Computed values

According to DFT-PBEsol, the F interstitial at the (211) twin boundary of C11b-type WSi2 (one solute atom per 0.85 nm²) (remark: not checked against measurements) has a segregation energy of the most favorable segregation site, with respect to an interstitial site in bulk WSi2 (negative for binding) of -3.08 eV.